Simulation summary

| formula | space group | case | theory | remark | result |
|---|---|---|---|---|---|
| hydrogenated amorphous silicon, with 10% H (modelled as H12Si108) | - | reaction Si-H + HF → Si-F + H2 of one molecule with one Si-H bond, at one 1.49 Å bond picked as typical, with the attacked Si bonded to 2 H and 2 Si, and the leaving H to 1 Si | PBE0-D3(BJ) on r2SCAN+rVV10 geometries | the same calculation in r2SCAN+rVV10 missed its lab check on reaction energies; a learned potential made the glass; some cells of the glass have a lower form | overall reaction energy from the separated molecule and glass to the reacted glass and gaseous by-product (negative if exothermic) -0.77 eV |
| theta-Al<sub>2</sub>O<sub>3</sub> | - | aluminum vacancy (V<sub>Al</sub>), ground-state structure at each charge state q | DD-r2SCAN | the supercell may bias an open shell's anisotropy; not checked against measurements | lowest principal elastic dipole moment at charge -1 and E<sub>F</sub> = E<sub>v</sub> (positive sign: defect expands the lattice) -13.5 eV; intermediate principal value of the force dipole tensor (elastic dipole, positive for dilation of the crystal) in the -1 charge state, E<sub>F</sub> at the valence band top -3.9 eV; highest elastic dipole principal value for the defect with charge -1, Fermi level at the top of the valence band (expansion positive) 7.1 eV |
| Pt substituting for one Ti atom 4.2 Å beneath the Si-terminated (021) surface of C49-TiSi<sub>2</sub> | - | axes a < c < b | rev-vdW-DF2 | the real surface would probably be partly covered by its own adatoms | signed vertical distance of Pt above the clean slab's top atoms -3.99 Å; off-site displacement of Pt 0.58 Å; d<sub>min</sub>(Pt–Si) 2.42 Å; AIM atomic charge q_Pt -1.32 e; maximum displacement of the host atoms 0.27 Å |
| WOF<sub>4</sub>···NH<sub>3</sub> reactant complex on the gas-phase addition pathway to W(NH<sub>2</sub>)(OH)F<sub>4</sub> | - | spin multiplicity 1 | ωB97X-D3(BJ) | - | r(H–N) of the scissile bond 1.02 Å; MBO(H–N) for the bond broken during the reaction 0.96; distance between the W and N atoms that become bonded in the reaction 2.25 Å; Mayer bond order of the W–N bond formed in the reaction 0.52; distance between the H and O atoms that become bonded in the reaction 2.85 Å; Mayer bond order of the H–O bond formed in the reaction 0.00 |
| a-Al<sub>2</sub>O<sub>3</sub> on a-SiO<sub>2</sub> | - | Al atom (bonded to 1 H at 1.62 Å, 3 O at 1.77 to 2.10 Å and 1 Si at 2.43 Å; bonded to the added H; 2.1 Å into the amorphous Al2O3 from the interface) at an O vacancy with added H (charge -1; 1.2 Å into the amorphous Al2O3 from the interface) in a stack | r2SCAN ΔSCF on HSE06 geometries | atoms' shifts narrowly missed their lab check; one small model of the interface; atoms move off their sites; the frozen core made Al's shifts 12% off in test molecules | Al 2p CLS vs. the same atom with the defect absent -1.07 eV |
| homogeneous gas reaction in which Ga(CH<sub>3</sub>)<sub>3</sub> and BCl<sub>3</sub> swap ligands to yield Ga(CH<sub>3</sub>)<sub>2</sub>Cl and BCl<sub>2</sub>CH<sub>3</sub> | - | - | transition-state theory with Eckart tunneling on ωB97M-V//ωB97X-D3(BJ) | not checked against measurements | log10 of the high-pressure-limit rate constant (cm³ molecule⁻¹ s⁻¹) at 100 °C -18.1; log10 of the high-pressure-limit rate constant (cm³ molecule⁻¹ s⁻¹) at 200 °C -17.3; log10 of the high-pressure-limit rate constant (cm³ molecule⁻¹ s⁻¹) at 300 °C -16.8; log10 of the high-pressure-limit rate constant (cm³ molecule⁻¹ s⁻¹) at 400 °C -16.4 |
| β-Si3N4 | P63/m | interstitial Fe, net spin 2 μB at charge 0 and 3 μB at charge -1, in a metastable form at charge -1 | HISS | the carrier changes its orbital on the way; from an extrapolated curve; such barriers missed their lab check, and real ones can be far lower | classical barrier for electron capture at charge state 0 (configuration-coordinate diagram) 0.23 eV |
| otherwise clean Si<sub>0.25</sub>Ge<sub>0.75</sub>(001)-(2×1) coherently strained to Si (−3.0% strain) | - | reaction Cl* + H* → HCl(g) (recombinative desorption) at neighbouring atoms of two dimers in one row (Si-Cl and Si-H), periodic surface cell, 2.36 nm² | RPBE//r2SCAN+rVV10 | r2SCAN+rVV10 missed its lab check on barriers; a state with two lone dangling bonds may have a lower, spin-polarized form; one random arrangement of the alloy; the saddle may be that of another motion | reaction barrier 2.06 eV; energy barrier of the reverse surface reaction, from adsorbed products 0.03 eV; ΔE‡_overall, largest rise from any state to a subsequent one, desorption step included 2.06 eV |
| a-In–Ga–Zn–O with cation ratio In:Ga:Zn = 1:1:4 | - | O atom (bonded to 1 In and 3 Zn at 1.99 to 2.18 Å), undefected host, quenched structure no. 4 | HSE06 on r2SCAN geometries | such values missed their lab check; a learned potential made the glass | ¹⁷O quadrupolar coupling constant C_Q -2.22 MHz |
| gas-phase reaction Ni(EtCp)2 → NiH(EtCp) + cyclo[C(CHCH3)CHCHCHCH] | - | - | ωB97M-V | this method missed its lab check on main-group barriers; the saddle lies below the separated products; a bond opens before this saddle, over an unknown barrier | activation enthalpy at 298 K (one step) 235.9 kJ/mol; transition-state entropy relative to reactants at 298 K and 1 bar, one step 5 J/(mol K) |
| the gas-phase oxidative addition WCp2 + Si2H6 → W(SiH3)2Cp2 | - | - | ωB97X-D3(BJ) | - | q(W) (Hirshfeld, reactant 1) 0.20 e; length of the Si-Si bond of the second reactant that undergoes reaction 2.33 Å; second-reactant Si–Si Mayer bond order for the bond that reacts 0.95; q(Si) (Hirshfeld, reacting atom of reactant 2) 0.2 e |
| gaseous Ru(iPrCp) | - | name: (isopropylcyclopentadienyl)ruthenium | ωB97M-V without VV10//ωB97X-D3(BJ) | - | net dipole moment 1.48 D |